First-principles data

Calculations on Sr2BN2Br (space group R-3m) (under biaxial strain of -2% in the (0001) plane) with PBEsol yield a calculated minimum direct energy gap of 3.052 eV.
With rev-vdW-DF2, we obtain for MoSSe (space group P-6m2) a calculated minimum direct energy gap of 0.828 eV.